{"formula": "ordered AgI0.5Cl0.5", "sg": "P4/mmm", "xc": "r2SCAN", "remark": "doubtful: the cell and its end members may not have kept one structure", "AgCl–AgI mixing energy (Fm-3m endmembers as reference) [meV atom⁻¹]": 23.79}